Simulation summary

WY2N4 in I4/mmm by r²SCAN => ρ_calc 7.58 g/cm³, energy above the convex hull of competing phases 137 meV/atom, energy of cohesion 6.35 eV/atom, DOS at the Fermi level 0.09 per eV per atom